Calculated properties

compound  case  theory  remark  harmonic vibrational frequency [cm^-1]
α-cristobalite SiO2(101) with 4.9 single silanols per nm²  band of the C-C stretch of CH3 bonded to C (mixed with the skeletal bend at C bonded to three C and Hf; one mode per cell) at the reacting site after the step O-H* + Hf(MeCp)2Me(OMe) → O-Hf(MeCp)2(OMe)* + CH4, 1.6 nm² cell  rev-vdW-DF2  such values missed their lab check in r2SCAN+rVV10; the product may have lower forms  629